Calculated properties

compound & case & theory & remark & result \\
\hline
Ge-doped polar orthorhombic (Pca2_1) ZrO2 with Ge on 3.12% of the cation sites and uncompensated vacancies on 1.56% of the O sites & no applied stress, Zr31GeO63 quasirandom supercell (one configuration), homogeneous reversal via polar-spacer layer interchange & HSE06 on r2SCAN+rVV10 geometries & the band's highest image may be no saddle & computed band gap (at the transition state) 3.6 eV \\
gaseous AlMe2(NiPr2) & name: (diisopropylamido)dimethylaluminium & PBE0-D3(BJ)//ωB97X-D3(BJ) & not checked against measurements; the ion is at best metastable & adiabatic electron affinity -0.13 eV; anion vertical detachment energy 0.54 eV \\
one Ir adatom on the Co(0001) surface biaxially compressed by 3% & - & RPBE & not checked against measurements & hopping diffusion barrier in the easiest direction 0.124 eV \\
wurtzite-type Zn0.67Mg0.33O substituted with sodium on 4.17% of the cation sites and compensating oxygen vacancies on 2.08% of the oxygen sites & 0 GPa, Zn30Mg16Na2O47 quasirandom supercell, single configuration & GGA-PBEsol & the same calculation in HSE06 missed its lab check & computed band gap (counting any defect levels) 1.4 eV \\